Computed values

Ge2Sb4SeTe7 (Cm), Bi substituting for Sb (site 1 of 4), 1 in 12 by r²SCAN -> computed energy separation between the highest filled and lowest empty states 0.097 eV
FrCu3S2 (P-3m1), neutral vacant Fr site, cell size N_atoms = 36 by HSE06 (remark: doubtful: the run may have ended in a false, metastable or unconverged electronic or spin state) -> computed energy separation between the highest filled and lowest empty states 0.000 eV
InAlPSb (Cm), neutral P vacancy (site 1 of 4), 32-atom cell by SCAN -> computed energy separation between the highest filled and lowest empty states 0.000 eV
pyrite-type palladium dinitride, S atom occupying a N lattice site, substitution level 1/32 by r²SCAN -> computed energy separation between the highest filled and lowest empty states 0.000 eV
TiMoSTe3 (P3m1) by rVV10 -> computed energy separation between the highest filled and lowest empty states 0.051 eV
scheelite-type calcium wolframate, Mg atom occupying a W lattice site, substitution level 1/8 by SOGGA -> computed energy separation between the highest filled and lowest empty states 0.566 eV
zincblende indium monoarsenide by TPSSh -> computed energy separation between the highest filled and lowest empty states 0.266 eV
ordered In0.5Ga0.5Sb (Pmc2_1) by SCAN+rVV10 (remark: doubtful: the k-points may have missed a band edge, or a crossing of bands) -> computed energy separation between the highest filled and lowest empty states 0.074 eV
zincblende mercury(II) selenide (F-43m), Co atom occupying a Hg lattice site, 6.25% Co-doped by HSE06 (remark: doubtful: the moment doesn't fit the electron count, so bands are partly filled on this k-mesh) -> computed energy separation between the highest filled and lowest empty states 0.000 eV, total spin magnetic moment of the cell 2.75 μ_B, maximum local spin moment 2.610 μ_B
NaCr3O8 (C2/m), N atom occupying an O lattice site (site 3 of 3), substitution level 1/24 by PBEsol -> computed energy separation between the highest filled and lowest empty states 0.127 eV
CuPtF6 (P-1), Cr atom occupying a Cu lattice site (site 1 of 2), substitution level 1/6 by B3LYP (remark: doubtful: the k-mesh, or the interpolation on it, may be too coarse) -> computed energy separation between the highest filled and lowest empty states 0.332 eV
pilsenite (Bi4Te3) (R-3m), Sb substituting for Bi (6-fold site), 25% Sb by optB88-vdW (remark: doubtful: the k-points may have missed a band edge, or a crossing of bands) -> computed energy separation between the highest filled and lowest empty states 0.057 eV
In4Al2P5Sb (P1), Sn atom occupying a P lattice site (site 4 of 5), substitution level 1/10 by HSE06 -> computed energy separation between the highest filled and lowest empty states 0.000 eV
InGa5PSb5 (P3m1), neutral In-on-Ga antisite (site 3 of 5), 36-atom cell by r²SCAN -> computed energy separation between the highest filled and lowest empty states 0.000 eV
Ba3Ge4 (Cmmm) by AM05 -> computed energy separation between the highest filled and lowest empty states 0.000 eV
D019 trititanium aluminide, W atom occupying a Ti lattice site, substitution level 1/18 by rVV10 -> computed energy separation between the highest filled and lowest empty states 0.000 eV